Calculated properties

compound, symmetry, system, theory, computed Eg^dir [eV]
ZnCdAl4O8, "F-43m, No. 216", -, HSE06@PBE, 4.949
AlB3As4, "P-43m, No. 215", -3% (001) biaxial strain, HSE06, 1.310
anti-Ruddlesden–Popper Ca4As2O, I4/mmm, -1% uniaxial strain along [001], PBEsol, 1.330
KLi2CuO2, "I4mm, No. 107", -, AM05, 3.010